Calculated properties

Within r2SCAN+rVV10, an O atom (in C5H7O2; bonded to C, and to 2 Y of the surface) of reacted acetylacetone (enol) (split into C5H7O2 (on Y) and H (on O)) on hydroxylated bixbyite Y2O3(111), with 3.1 bridging OH per nm² (coverage 0.52 per nm²) (remark: other products may be lower) is found to have a r(O-C) of 1.27 Å, a min. O-Y bond length (to surface) of 2.51 Å, a maximum bond length r_max(O–Y_surf) of 2.72 Å and a vertical distance above the highest heavy atom of the adsorbate-free surface of 0.1 Å.

Within r2SCAN, Cd at the N position (Cd_{N}) in TiN [Fm-3m] is found to have a QTAIM atomic charge q(Cd) of -0.57 e, a local magnetic moment on Cd of 0 μ_B, a defect relaxation volume of 17.0 Å^3, a minimum Cd-Ti distance of 2.40 Å and a minimum Cd-N distance of 3.01 Å.

An In atom (bonded to 6 O at 2.10 to 2.23 Å) in amorphous In-Zn mixed oxide with a molar In-to-Zn ratio of 2:1 (pristine, quenched model 3) was studied in LAK on r2SCAN geometries (remark: such values missed their lab check, which had only other elements; a learned potential made the glass), where its ¹¹⁵In nuclear quadrupole coupling constant (C_Q) equals 170 MHz.

An O atom (bonded to 1 In, 1 Ga and 1 Zn; to 1 In, 1 Ga and 2 Zn without the defect; 3.19 Å from the defect) at an O vacancy with one H 3.0 Å away (charge -1; as H on metal; the missing O was bonded to 1 In and 2 Zn; the metals nearest to the vacant site are In at 1.5 Å, Zn at 1.7 Å, Zn at 2.6 Å, Ga at 3.1 Å and Zn at 3.1 Å) in amorphous In-Ga-Zn-O (In:Ga:Zn = 1:1:4) was studied in LAK on r2SCAN geometries (remark: such values missed their lab check; a learned potential made the glass; metals trap two of the electrons, and in HSE06 such forms are almost never as stable as charge +1), where its oxygen-17 quadrupolar coupling C_Q equals 3.38 MHz.

Within r2SCAN, a Si vacancy near the SiO2/Si(111) interface (8.0 Å from interface 1 into the Si, bonded to 4 Si atoms) (remark: one site in one model; a metastable level in HSE06; a nearby site is lower; a lower state of another sort isn't counted; the same calculation in HSE06 missed its lab check) is found to have a 0/-1 trap level above the silicon valence band edge of 0.61 eV and a -1/-2 trap level above the silicon valence band edge of 0.62 eV.

Within RPBE on rescaled r2SCAN geometries, the Ti_Mo-B_i pair in Mo [Im-3m] (108-atom host supercell) (remark: not checked against measurements; the interaction reaches far, so further shells and periodic images may matter) is found to have a binding energy (most stable structure identified, positive for attraction and negative for repulsion) of 0.078 eV.

tetragonal (P42/nmc) Hf0.5Zr0.5O2 with Al on 3.12% of the cation sites and H on 1.56% of the anion sites (stress-free, one quasi-random Zr16Hf15AlO63H cell) was studied in r2SCAN+rVV10 (remark: not checked against measurements), where its shortest pseudocubic lattice parameter equals 5.054 Å, its middle pseudocubic lattice parameter equals 5.054 Å and its longest cell edge in the pseudocubic setting equals 5.184 Å.

Within binary-encounter-Bethe (BEB) theory on Hartree-Fock orbitals with an ωB97M-V threshold, gaseous SnMe2Br (name: bromodimethyltin) (remark: this method missed its lab check) is found to have a peak electron-impact TICS of 14.1 Å².

Within vdW-DF2, InMe3 adsorbed on Cu(100), with half a layer of Cl in fourfold hollows (c(2×2)) (molecular adsorbate, areal density 0.99 nm⁻²) (remark: not checked against measurements; the slab relaxes otherwise than in r2SCAN+rVV10) is found to have an adsorption energy E_ads (negative = exothermic) of -0.61 eV.

Y at the Zr position adjacent to F at the O position (Y_{Zr}–F_{O}) in HfZrO4 [Pc] (polar orthorhombic phase, Hf and Zr in alternate (001) planes, charge -1, spin 1/2, on the O site with 1 Hf and 2 Zr at a mean 2.11 Å, about C1 symmetry, nucleus: Zr with 6 O at 2.11 to 2.40 Å and 1 F at 2.19 Å, with the most spin) was studied in PBEsol on HSE06 geometries (remark: not checked against measurements; this charge is never the stable one), where its ⁹¹Zr quadrupole coupling constant CQ equals 21.7 MHz.

the gas-phase reaction [Be(OMe)2]2 → 2 Be(OMe)2 was studied in a collision-limit estimate on ωB97M-V//PBE0-D3(BJ) (remark: not checked against measurements), where its log10(k∞,max/s⁻¹) at 200 °C equals -4.2, its log10(k∞,max/s⁻¹) at 300 °C equals 0.2 and its log10(k∞,max/s⁻¹) at 400 °C equals 3.2.

Within r2SCAN on HSE06 geometries, C on O's site next to Mg on Al's site in α-Al2O3 [R-3c] (charge -1, spin 1, about C1 symmetry, nucleus: O with 4 Al at 1.85 to 1.97 Å, 2.69 Å from the atom with the most spin) (remark: in a test radical the isotropic part was over 25% off the all-electron value) is found to have a ¹⁷O isotropic hyperfine coupling constant of -15.8 MHz and an A_dip(¹⁷O) (A∥ = A_iso + 2A_dip) of -3.58 MHz.

Within r2SCAN+rVV10 on rev-vdW-DF2 geometries, an ordered monolayer of the alcohol C4H10O (R-OH → RO* + ½ H2, R = butyl) on bare Ir(111) substrate (coverage 3.93 molecules nm⁻², 1 per surface cell) (remark: this kind of calculation missed its lab check; such changes were mostly too negative) is found to have a work function shift relative to the uncoated surface of -1.05 eV.

An O atom (neighbours Ga at 1.82 Å (which has 5 O), Ga at 1.94 Å (5 O), In at 2.18 Å (6 O)) in InGaZnO4 quenched into the amorphous state at 270 K ps⁻¹ (lower-energy rearrangement of defect-free quenched sample 5, with a broadening of 1 eV, photon energies calibrated to the peak measured for ZnO) was studied in r2SCAN with half a core hole (remark: such values missed their lab check; a learned potential made the glass), where its oxygen K-edge photoabsorption onset (defined by σ reaching 0.25 Mb) equals 532.32 eV, its center of mass of the O K-edge XAS spectrum between 528 and 548 eV equals 539.10 eV, its location of the 1st of 2 maxima in the O K-edge absorption cross-section equals 535.8 eV and its energy position of oxygen K-edge XANES peak 2 of 2 equals 540.8 eV.

Within r2SCAN+rVV10, a ferroelectric Pca2_1 Hf0.5Zr0.5O2(001) film sandwiched between O-terminated RuO2(100) electrodes under short-circuit conditions (8 cation planes thick, ordered alloy, rutile RuO2 strained to fit the film, abrupt single-domain model, polarization counted from cubic fluorite, with 1/2 N added for each outermost cation at its top interface, polarized away from the top interface) (remark: not checked against measurements) is found to have a polarisation along the film normal at mid-thickness as a proportion of its bulk value of 71 %.

Ge on La's site next to Si on La's site in hexagonal La2O3 [P-3m1] (in its lowest form at each charge) was studied in DD-r2SCAN (remark: not checked against measurements), where its relaxation volume in charge state 0 equals -7.9 Å^3, its strain derivative of the formation energy in charge state 0 under tensile biaxial strain in the (001) plane equals 389 meV/%, its strain sensitivity of the defect formation energy under [100] uniaxial tensile stress, signed minimum over orientations (q = 0) equals 42 meV/% and its strain derivative of the defect formation energy for uniaxial stress along [100] (tensile strain positive), charge state 0, maximum over defect orientations equals 91 meV/%.

Within PBEsol on HSE06 geometries, C on O's site next to N on O's site in monoclinic ZrO2 [P21/c] (charge 0, spin 1/2, on the O site with 4 Zr at a mean 2.21 Å and the O site with 3 Zr at a mean 2.09 Å, about C1 symmetry, nucleus: Zr with 6 O at 2.08 to 2.21 Å and 1 C at 2.46 Å, 3.04 Å from the atom with the most spin) (remark: this charge is never the stable one; the isotropic part is numerically unsure by about 3 MHz; the isotropic part lacks core polarization) is found to have a ⁹¹Zr Fermi contact term A_iso of -54.5 MHz.

Within HSE06, N on C's site near the interface of SiO2 on the polar faces of 4H-SiC (1.5 Å into the 4H-SiC from interface 1, the Si face, (0001), of 4H-SiC against SiO2, at a site bonded to 4 Si) (remark: one site in one model; shallow levels aren't counted) is found to have a most stable defect charge state at the valence-band edge of 4H-SiC of 1 e and a lowest-formation-energy charge state at the 4H-SiC conduction band minimum of 0.00 e.

The (11-20) surface of Re [P63/mmc] (16.5 Å slab, relaxed in the 1×1 cell, cut between atomic planes 1.38 Å apart) was studied in r2SCAN (remark: in r2SCAN the structure is unstable, or nearly so, even before it's strained), where its work function φ equals 4.53 eV. Experimentally, Re (hcp, P63/mmc) has a work function of 5 eV (photoelectric).

An In atom (in CH3In; bonded to C, and to C and Si of the surface) of reacted InMe3 (split into CH3In (on C and Si), CH3 (on Si) and CH3 (on C)) on bare 4H-SiC(11-20) (coverage 0.93 per nm²) was studied in HSE06 ΔSCF on r2SCAN+rVV10 geometries (remark: its lab check passed, but had no case like this; its calibration, in a metal, may not carry over; other products may be lower), where its In 3d5/2 core ionization energy (relative to the vacuum level of the surface with no adsorbate, calibrated using one experimental peak) equals 449.50 eV.

Within r2SCAN, a Ga atom (bonded to 6 O; 3.80 Å from the defect) at an O vacancy (charge 0; the missing O was bonded to 2 In, 1 Ga and 1 Zn; nearest metals In at 1.7 Å, Ga at 1.8 Å, Zn at 2.2 Å, In at 2.4 Å and In at 3.4 Å) in amorphous In-Ga-Zn oxide (In:Ga:Zn = 3:2:1) (remark: not checked against measurements; a learned potential made the glass; with the core hole its sign may differ) is found to have a Ga 1s binding energy shift without final-state effects, relative to the Ga average in the defect-free film of -0.14 eV and a Ga 1s binding energy shift in the initial-state approximation, relative to the same atom without the defect of -0.02 eV.

gaseous SbH2(OtBu) (name: (tert-butoxo)dihydridoantimony) was studied in binary-encounter-Bethe (BEB) theory on G0W0 levels//ωB97X-D3(BJ) (remark: not checked against measurements), where its electron energy at the peak of the ionisation cross section equals 70 eV.

Within PBEsol ΔSCF on r2SCAN+rVV10 geometries, a Cl atom (in a molecule with no bond to the surface; bonded to Hf; one of 2 alike) of intact adsorbed HfCp2Cl2 on Si3N4(0001) (β phase, NH2: 6.0 nm⁻², NH: 6.0 nm⁻²) (coverage 0.67 × 10¹⁴ cm⁻²) (remark: its lab check passed, but had no case like this) is found to have a Cl 2p3/2 core ionization energy (relative to the vacuum level of the surface with no adsorbate, calibrated using one experimental peak) of 203.18 eV.

Within r2SCAN+rVV10//rev-vdW-DF2, RhCl(CO)* → RhCl* + CO* over RhSi(011) in the MnP structure type (b < a < c), Si-terminated, carrying 15.2 Si/nm² (slab cell with a surface area of 1.58 nm²) (remark: the same calculation in rev-vdW-DF2 missed its lab check on clean surfaces' barriers; an adsorbed state may be short-lived; the barrier may be too high, as the path starts above the reactants' lowest state) is found to have a transition-state energy relative to the adsorbed reactant of 1.19 eV.

polar orthorhombic (Pca21) Hf0.5Zr0.5O2 with Mg on 6.25% of the cation sites and compensating vacancies on 3.12% of the O sites ((001) film at +2% biaxial strain, one quasi-random Hf15Zr15Mg2O62 cell, uniform polarization reversal with the polar and spacer layers swapping roles) was studied in r2SCAN+rVV10 (remark: not checked against measurements), where its polarization switching barrier equals 34.5 meV per formula unit, its end-point energy difference of the switching path (final minus initial) at fixed dopant arrangement equals 26.1 meV per formula unit and its spontaneous polarisation along c, taken as half the switched charge equals 40.2 μC cm⁻².

the reaction Ru(CH2CHCH2)2(cod)* → Ru(CH2CHCH2)(CH2CHCH)(cod)* + H* on Ru(0001) precovered with 7.5 NH per nm² (1.59 nm² cell, cod: 1,5-cyclooctadiene) was studied in optB88-vdW//rev-vdW-DF2 (remark: the same calculation in rev-vdW-DF2 missed its lab check on clean surfaces' barriers; the layer has a lower arrangement that the search missed; any barrier to entering the layer is left out), where its ETS − E(gas-phase reactant) equals -0.61 eV.

Sc at the Ga position adjacent to Mn at the Ga position (Sc_{Ga}–Mn_{Ga}) in GaN (charge 0, spin 2, about Cs symmetry, nucleus: Ga with 4 N at 1.92 to 1.95 Å, 3.22 Å from the atom with the most spin, mean of 2 alike) was studied in r2SCAN on HSE06 geometries, where its ⁶⁹Ga quadrupole coupling constant equals 2.99 MHz and its atomic spin population (Voronoi partitioning) equals 0.014 electrons.

SiH3N(CH3)2 on the Si-terminated CoSi2(111) surface bearing 3.4 acetylacetonate ligands per nm² (1.49 nm² cell, acac: acetylacetonate) was studied in r2SCAN+rVV10//rev-vdW-DF2 (remark: the layer has a lower arrangement that the search missed; a rough estimate, and no saddle; the path's top lies elsewhere), where its energy barrier for the molecule to penetrate the adlayer, relative to the gas phase equals 0.60 eV.

the reaction AlH(CH3)2* → AlH(CH3)* + CH3* on Al/Ni-terminated NiAl(110) precovered with 2.4 dmap per nm² (1.64 nm² cell, dmap: 1-dimethylamino-2-propoxide) was studied in harmonic transition-state theory on optB88-vdW//rev-vdW-DF2 (remark: the same calculation in rev-vdW-DF2 missed its lab check on clean surfaces' barriers; the layer rearranges into a lower form than its reference; the layer has a lower arrangement that the search missed), where its log₁₀(k_−1/s⁻¹), reverse step, per site with θ = 1 for each reacting adsorbate, T = 300 °C equals 5.2.

Within r2SCAN, TaAl3 [I4/mmm] (D022, uniaxial [100] tension under a fixed hydrostatic pressure of 8 GPa, all other stress components relaxed, stress and strain taken as increments from the hydrostatic state) is found to have a transverse strain perpendicular to the loading direction and to [010] at 1% tensile strain of -0.1 %, a transverse strain perpendicular to the loading direction and to [010] at 2.5% tensile strain of -0.3 %, a transverse strain perpendicular to the loading direction and to [010] at 5% tensile strain of -0.5 %, a transverse strain perpendicular to the loading direction and to [010] at 7.5% tensile strain of -0.6 %, a transverse strain perpendicular to the loading direction and to [010] at 10% tensile strain of -0.6 % and a transverse strain perpendicular to the loading direction and to [010] at 12.5% tensile strain of -0.4 %.

Within PBEsol ΔSCF on r2SCAN+rVV10 geometries, an O atom (in CO; bonded to C) of the adsorbed product of the step Mo(CO)6 → Mo(CO)5* + CO* on bare Co(0001) (coverage 1.19 per nm²) (remark: its lab check passed, but had no case like this; the product may have lower forms) is found to have a binding energy of the O 1s photoemission line (zero at the Fermi level, calibrated using one measured line) of 530.75 eV.

Within r2SCAN+rVV10, the band of the antisymmetric C-H stretch of CH3 bonded to N (the lower in wavenumber of 2 such; 2 modes per cell) at the reacting site before the step O-Hf(C5H5)(NMe2)(OH)* + H2O → O-Hf(C5H5)(OH)2* + HNMe2 (earlier: HfCp(NMe2)3 binds at O-H and loses NMe2 as HNMe2, then H2O replaces the grafted group's NMe2 with OH, releasing HNMe2) on α-cristobalite SiO2(101) surface with 4.9 single silanol groups per nm² (1.6 nm² per periodic cell) (remark: such values missed their lab check in r2SCAN+rVV10) is found to have a ν̃_harm of the band's lowest-wavenumber component of 2991 cm-1 and a harmonic wavenumber of the highest mode in the band of 3001 cm-1.